Computed values

inward diffusion of H at the Cu(111) surface, the most weakly bound atom of an adsorbed layer of 9.9 H atoms/nm² (5 per cell), with the others left on the surface, from its most stable site on the surface to that up to 2.15 Å deep, no tunneling / RPBE + harmonic transition-state theory on rescaled rev-vdW-DF2 geometries and vibrations (remark: not checked against measurements; the saddle leads to a state with another adatom moved) / log₁₀(k/s⁻¹) at 200 °C 4.9 / log₁₀(k/s⁻¹) at 300 °C 6.3 / log₁₀(k/s⁻¹) at 400 °C 7.3
AlN(10-10), with one OH on each top Al and one H on each top N, after replacing 4.3 OH per nm² by F, reaction OH(surface) + 1/2 F2(g) → F(surface) + 1/2 O2(g) + 1/2 H2(g), 0.93 nm² cell / r2SCAN+rVV10 (remark: not checked against measurements; the starting surface has a lower form) / mean energy change of the reaction on going from zero to this coverage -0.79 eV
reactant adduct in the vapor-phase protolysis step SiF4 + N2H4 → SiF3NHNH2 + HF, singlet state / r2SCAN-D4//ωB97X-D3(BJ) (remark: not checked against measurements) / enthalpy relative to the separated reactants at 298 K -50.5 kJ mol⁻¹
atomic Al on Mo(321) / optB88-vdW//rev-vdW-DF2 (remark: the same calculation in rev-vdW-DF2 missed its lab check) / ΔE_f (reference: Al(s)) -1.30 eV
neutral Tl atom interacting with a neutral Pb atom in vacuum, lowest-energy state found, zero impact parameter, as a function of c.m. collision energy / scalar-relativistic MP2 (remark: not checked against measurements) / minimum approach distance at an energy of 300 eV 1.082 Å
gas-phase dissociative ionization e⁻ + GaCl2(NEtMe) → GaCl(NEtMe) + Cl⁺ + 2 e⁻ / r2SCAN-D4//ωB97X-D3(BJ) (remark: not checked against measurements) / thermochemical onset at 0 K 17.30 eV
F (interstitial) at the Al3Sc/TiN coincidence interface ((111)∥(111), N-terminated TiN), one solute atom per 0.87 nm², with TiN strained -3.4% and -3.4% to fit a 1:4 surface-cell match at 0° rotation / GGA-PBEsol (remark: the same calculation in r2SCAN missed its lab check; an idealized interface, with no sites tried inside the TiN; the fracture surfaces are metastable; the conductor would break within itself first) / change in ideal work of separation per segregant atom, Rice-Wang thermodynamic model, segregant on the TiN fracture surface (negative if embrittling) -0.70 eV
free-standing (100) slab of polar orthorhombic (Pca21) ZrO2 with 6 cation layers, P ∥ c, 1 H2O(ads) per face, 26 Å² cell / one-shot HSE06 on r2SCAN+rVV10 orbitals and geometries (remark: not checked against measurements; sensitive to the arrangement of H; the k-mesh can miss a band edge) / ionisation energy I (mean of top and bottom faces) 7.92 eV / average electron affinity (EA) of the top and bottom surfaces 2.22 eV / calculated E_gap (counting any surface states) 5.69 eV
one F-for-Si substitution 5.1 Å deep in PtSi(011) with Si termination, lattice parameters b < a < c / r2SCAN+rVV10 on rescaled rev-vdW-DF2 geometries (remark: the same calculation in rev-vdW-DF2 missed its lab check on pure metals) / substitutional formation energy E_f (μ_F from gaseous HF minus 1/2 H2, μ_Si from bulk solid Si) 2.25 eV
solution-phase process HF + [Ga(OH)3(NH2)]⁻ → NH3 + [GaF(OH)3]⁻ (solvent: water), un-ionized molecules at 1 M in pure water, without explicit solvation / DLPNO-CCSD(T)/CBS//B3LYP-D4 plus ωB97M-V/SMD solvation (remark: checked against only a few measurements; the continuum hydrates HF too weakly; continuum solvation is poor at so high a charge) / reaction Gibbs energy Δ_rG at 25 °C -97.7 kJ mol⁻¹
Mo + S⁺ dissociation channel of gas-phase MoS⁺ / ωB97M-V//ωB97X-D3(BJ) (remark: not checked against measurements) / D(0 K) 6.68 eV
B2 nickel monoaluminide, substitutional chromium on the nickel site / GGA-PBEsol (remark: not checked against measurements) / relaxation volume 3.8 Å³ / local magnetic moment on the solute atom 2.0 μB / total magnetization change on defect formation 2.7 μB / slope of the defect formation energy versus biaxial strain in the (001) plane (tensile positive) -29 meV/% / strain derivative of the defect formation energy under uniaxial tension along [100] -9 meV/%